First-principles data

- Zn_2 on single-layer MoTe2, unreacted adsorbed state: DFT (PBEsol) (remark: the same calculation in r2SCAN+rVV10 missed its lab check) E_upright/heaped − E_flat 0.24 eV
- a 6-atom Fe cluster on β-Si3N4(10-10) with 4.5 NH2 and 4.5 NH per nm², unreacted with the surface: rev-vdW-DF2 (remark: the same calculation in r2SCAN+rVV10 missed its lab check; the flat form isn't level) E_upright/heaped − E_flat -2.77 eV